compound  space group  system  functional  remark  result
gaseous HfF4(OH2)  -  name: aquatetrafluorohafnium  B2GP-PLYP-D3(BJ)//ωB97X-D3(BJ)  not checked against measurements; DFT may falsely share the charge between the ion's pieces  adiabatic ionization energy (cation is a weakly bound complex of fragments) 11.96 eV
CoH(PF3)4 on Co/Si-terminated CoSi(100) with 12.8 preadsorbed Si atoms per nm²  -  in-plane cell area 1.56 nm²  r²SCAN+rVV10//rev-vdW-DF2  the same calculation in rev-vdW-DF2 missed its lab check on clean surfaces; the slab's lower magnetic state isn't used  E_ads (negative if bound) -0.70 eV; weakening of adsorption relative to the clean surface (positive if weaker) 0.14 eV
bulk solid phase of ZnCl2  Pna21  etch reaction ZnCl2(s) + H(Me2amd)(g) → ZnCl(Me2amd)(g) + HCl(g) (Me2amd = N,N'-dimethylacetamidinate)  RPBE//r²SCAN+rVV10  only r2SCAN+rVV10 has a lab check's verdict  overall reaction energy per removed atom 1.07 eV
bare TiN(100)  -  reaction pyrrole → C4H4N* + H* (by C-H scission, on the surface's metal atoms), 1.16 nm² cell  RPBE//r²SCAN+rVV10  r2SCAN+rVV10 missed its lab check on barriers  activation barrier from the adsorbed state 1.78 eV; E_TS − E(separated reactants) 2.04 eV
clean (010) face of orthorhombic NiSi (Pnma, shortest axis b)  -  B atom (in B2H5; bonded to 4 H and B) of reacted B2H6 (split into B2H5 (on Ni and Si) and H (on Si)), θ = 0.89 nm⁻²  RPBE ΔSCF on r²SCAN+rVV10 geometries  its lab check passed, but had no case like this; the thin slab distorts; the surface is metastable, as it has a lower form; other products may be lower  B 1s core-level binding energy relative to E_F (calibrated against one experimental peak) 189.55 eV
gas-phase reaction W(C2H4)(CO)5 → W(CO)5 + C2H4  -  -  PBE0-D3(BJ)  this method missed its lab check  bond dissociation enthalpy (BDE) at 298 K 142.6 kJ mol⁻¹; ΔS of reaction at T = 298 K and p = 1 bar 159 J/(mol K)
the (20-23) twin boundary in WC-type WC  -  -  DFT (r2SCAN)  not checked against measurements  E_GB 3.346 J/m2; interface excess volume per area 0.12 Å
amorphous Si2N2O with 1.7 NH2, 3.4 OH and 3.4 NH per nm²  -  reaction N-H* + Hf(NEtMe)4 → N-Hf(NEtMe)3* + HNEtMe (Hf(NEtMe)4 = tetrakis(ethylmethylamido)hafnium), 1.18 nm² cell, gas at 10 Pa  transition-state theory on rev-vdW-DF2//r²SCAN+rVV10  this method missed its lab check on sticking probabilities; crowded by its periodic images; its edge-sharing tetrahedra may be unusually reactive; one patch of a glass that a learned potential made; the slab has a lower form; with estimated vibrations  log10 k_fwd (k_fwd in s⁻¹, adsorbed reactant) at 250 °C 4.9
InGaZnO4 (IGZO)  #10  F in an interstitial position, ordered-cation model, N↑ − N↓ equivalent to 2 μB at q = +1 and 1 μB at q = 0, q = 0 not in its lowest-energy configuration but a metastable one  DFT (r2SCAN)  the same atoms are lower as another defect; one charge would lose its carrier to a band  ΔQ in the one-dimensional configuration coordinate diagram (+1/0) 4.12 amu^½ Å; largest single-atom relaxation between charge states +1 and 0 0.42 Å
wurtzite GaN  P63mc  Ga on N's site, net spin 2 μB at charge +2 and 3 μB at charge +1  DFT (r2SCAN)  such values missed their lab check  reorganisation energy λ for q = +2, starting at the q = +1 equilibrium geometry 0.47 eV; Huang–Rhys factor on the q = +2 potential energy surface, starting from the q = +1 structure 15; effective phonon energy ħΩ in charge state +2, along the +2/+1 configuration coordinate 24 meV; reorganisation energy λ for q = +1, starting at the q = +2 equilibrium geometry 0.67 eV; Huang–Rhys factor on the q = +1 potential energy surface, starting from the q = +2 structure 18; effective phonon energy ħΩ in charge state +1, along the +2/+1 configuration coordinate 32 meV
β-Si3N4(0001) surface terminated with 6.0 OH nm⁻² and 6.0 NH nm⁻²  -  reaction BuSH → SBu* + H* (by S-H scission, opening one of the surface's Si-N bonds; BuSH = butanethiol), 1.50 nm² periodic slab, gas held at 10 Pa  transition-state theory on optB88-vdW//r²SCAN+rVV10  r2SCAN+rVV10 missed its lab check on sticking probabilities; a higher saddle may lie on the way; a lower path may exist; the product can fall back, so it assumes a further step that takes 1 s; the slab has a lower form; with estimated vibrations  log10 of the site-normalised net rate (s⁻¹) at 150 °C, parallel reactions not considered -27.0; log10 of the site-normalised net rate (s⁻¹) at 250 °C, parallel reactions not considered -24.7; log10 of the site-normalised net rate (s⁻¹) at 350 °C, parallel reactions not considered -23.1; log10 of the site-normalised net rate (s⁻¹) at 450 °C, parallel reactions not considered -22.0
bare (100) face of silicon (asymmetric dimers, p(2×2) periodicity) versus noncrystalline SiO2 carrying 4.1 OH groups per square nanometre  -  initial uptake of GeH4 with no inhibitor, p_precursor = 10 Pa  transition-state theory on optB88-vdW//r²SCAN+rVV10 (no better than guessing on published processes)  r2SCAN+rVV10 missed its lab check on sticking probabilities; first steps on ideal surfaces, not a film's selectivity; one patch of a glass that a learned potential made; the reference surface relaxed to a lower form; the slab has a lower form; this approach missed its lab check on selectivity; uptake on bare Si may be too low  log₁₀ of the uptake rate on bare Si relative to that on SiO2 (T = 400 °C) 10.0; log₁₀ of the uptake rate on bare Si relative to that on SiO2 (T = 500 °C) 8.7; log₁₀ of the uptake rate on bare Si relative to that on SiO2 (T = 600 °C) 7.1
lone zinc atom on a free-standing one-layer 1H-MoSe2 membrane with a small pore of two neighbouring missing Se columns  -  -  RPBE on r²SCAN+rVV10 geometries  the same calculation in r2SCAN+rVV10 missed its lab check  binding strength at the deepest site, measured from the isolated atom (positive if bound) 0.72 eV; transition-state energy relative to the isolated atom, for passage through the sheet -0.07 eV; ΔE at the most stable site, relative to an adatom on the defect-free sheet -0.86 eV; energy at the through-sheet saddle point with respect to an adatom on the defect-free sheet -0.21 eV
h-BN  P63/mmc  Mo on B's site  DD-RSH-CAM  -  q_max (stable charge states) 2 e; lowest thermodynamically stable charge state -2 e
the gas-phase dissociative ionization e⁻ + Sn(iPr) → Sn + iPr⁺ + 2 e⁻  -  -  r²SCAN-D4//ωB97X-D3(BJ)  not checked against measurements; an atom's spin-orbit lowering may be too small  thermochemical threshold at 0 K 9.10 eV
removal of one bromine atom from an isolated CClBrI molecule to leave CClI  -  -  CCSD(T)//ωB97X-D3(BJ)  not checked against measurements  bond strength (BDE, 0 K) 2.26 eV
C2H4 adsorbed on the Al/Rh termination of RhAl(110)  -  -  r²SCAN+rVV10//rev-vdW-DF2  the same calculation in rev-vdW-DF2 missed its lab check  E_ads (negative if bound) -1.27 eV; formation energy w.r.t. CH4(g) + H2(g) 1.34 eV
gas-phase dissociation BEtCl2⁻ → BEtCl⁻ + Cl  -  -  ωB97M-V//ωB97X-D3(BJ)  not checked against measurements; the ion is at best metastable  dissociation energy at 0 K 4.51 eV
gas-phase dissociative electron attachment e⁻ + Ta(NtBu)(NEtMe) → Ta(NtBu)⁻ + NEtMe  -  -  r²SCAN-D4//ωB97X-D3(BJ)  not checked against measurements  thermochemical threshold at 0 K 3.12 eV
gas-phase dissociation Si(CH2Ph)Cl3⁻ → SiCl3 + CH2Ph⁻  -  -  ωB97M-V//ωB97X-D3(BJ)  not checked against measurements  dissociation energy at 0 K 3.07 eV
*SiBrI3 → *SiI3 + *Br on NbSi2(10-12) (Si-terminated)  -  -  rev-vdW-DF2  not checked against measurements  reaction energy with each species adsorbed separately -1.54 eV
Cl substitution for Al at the (112)[1-10] symmetric tilt GB in CuAl2 (θ phase)  -  areal solute density 1/0.83 nm⁻²  DFT (r2SCAN)  not checked against measurements; the fracture surfaces are metastable  ΔW_sep per solute atom (Rice-Wang), as-cleaved solute site, negative for embrittlement -2.22 eV; change in the Griffith work of interfacial separation due to the solute (solute left at the site where cleavage finds it) -0.43 J/m2; free-surface segregation energy ΔE_seg^FS in CuAl2, relative to the solute on a substitutional bulk site, with the solute where cleavage leaves it (negative = segregation favored) -3.08 eV
O vacancy with added N near the amorphous Al2O3/amorphous In3GaZn2O8 interface  -  distance from interface 2 into the amorphous In3GaZn2O8: 6.7 Å  hybrid DFT (HSE06)  one site in one model; the defect moves or rebonds away from this site; a lower structure may be missing; includes a wider rearrangement of the stack; an unsure charge correction; not checked against measurements  dissociation energy for release of a free N atom, E_F = E_VBM of a-In3GaZn2O8 4.54 eV; dissociation energy for release of a free N atom, E_F at midgap of a-In3GaZn2O8 2.28 eV
oxygen vacancy in a stack of a-HfO2 between two TiN(001) electrodes  -  distance to the outermost electrode plane 2.0 Å, interface 1, neighbours: 2 Hf, 1 Ti, sheet density 8.6×10¹³ cm⁻²  LAK  one site in one model; not checked against measurements  ΔE_f at the gate-electrode Fermi level, O2 molecules as reference 5.99 eV; O scavenging energy with the electrode interior taking up this site's O interstitially (negative = energy gain) 7.90 eV; ΔE_scav for O from this site into a N vacancy already present in the electrode (< 0 favourable) 1.48 eV; segregation energy of this site's O to the nearer interface (negative = segregation favored) 1.75 eV